DFT results

Crystal; Case; Method; Remark; Energy as two hydroxyls less that as the whole molecule [eV]
absorbed moisture (a single H2O, molecular or as two -OH groups) in low-density amorphous InGaZnO4 at 4.75 g/cc; at a site beside a void where it rests at charge 0 as two hydroxyls, with O bonded to Zn at 2.01 Å, In at 2.29 Å, In at 2.30 Å, and O bonded to Ga at 1.91 Å, In at 2.35 Å; HSE06 (relaxed in HSE06); "a learned potential made the glass; not checked against measurements, and a related check on crystals missed; one site in one model"; -0.63